First-principles data

compound & symmetry & system & method & ΔE$_{f}$ [eV per atom] \\
\hline
MgFeNi2B2 & P6_2, no. 171 & no spin & r2SCAN & -0.21 \\